Calculated properties

a dielectric-dependent hybrid+SOC predicts that the interface of KNb0.75Ta0.25O3 with AgTaO3 on a (001) KNb0.75Ta0.25O3 substrate has a band offset VBM(KTa0.25Nb0.75O3) − VBM(AgTaO3) of -0.548 eV, a theoretical band gap of KNb0.75Ta0.25O3 of 3.019 eV and a theoretical band gap of AgTaO3 of 3.227 eV.
r2SCAN+rVV10 gives an aragonite-type LaBO3(101)/sillenite Bi12SiO20(100) stack a separation work of 0.94 J m-2, a smallest cross-interface atomic separation of 2.18 Å and an interfacial dipole of -0.56 eV.
HSE06 with r2SCAN's spin-orbit shift predicts that the 2D heterostructure W0.5Mo0.5Te2/InSe has a theoretical band gap of InSe of 2.388 eV and a theoretical band gap of W0.5Mo0.5Te2 of 1.286 eV.
r²SCAN gives a film of Ta2Ni on Ge(111) an interface energy of 0.56 J m-2.